Calculated properties

r2SCAN+rVV10 gives the reaction Al-O + H2 → Al-H + H-O of one molecule with one Al-O bond in amorphous Al3O3N (at one 1.74 Å bond picked for a low transition state, with the attacked Al bonded to 3 O and 1 N, and the leaving O to 3 Al at angles of 117° and 126° to the bond, in the product) (remark: a learned potential made the glass; other bonds change too; the attacked bond doesn't fully break) a net Bader charge of the aluminum atom under attack of 2.47 e, a QTAIM charge of the leaving O atom of -1.55 e, a Bader charge on the attacking H atom of the molecule of -0.78 e and a Bader charge on the transferred H atom of 0.65 e.

r2SCAN+rVV10 predicts that the reaction Al-O + H2 → Al-H + H-O of one molecule with one Al-O bond in amorphous phase of LaAlO₃ (representative Al–O bond of 1.81 Å, attacked Al 5-coordinated by O, leaving O bonded to 2 Al and 1 La at 114° and 125° to the bond, reactant complex with the molecule alongside) (remark: a learned potential made the glass; other bonds change too) has a net Bader charge of the aluminum atom under attack of 2.50 e, a QTAIM charge of the leaving O atom of -1.62 e, a Bader charge on the attacking H atom of the molecule of -0.02 e and a Bader charge on the transferred H atom of -0.04 e.